{"compound": "SbH3 adsorbed on bare Cu(111)", "system": "coverage 1.14 per nm², intact", "method": "rev-vdW-DF2", "remark": "at best metastable, as a reacted form is lower in r2SCAN+rVV10", "shortest interfacial Sb-Cu bond, adsorbate Sb to substrate Cu [Å]": 2.55}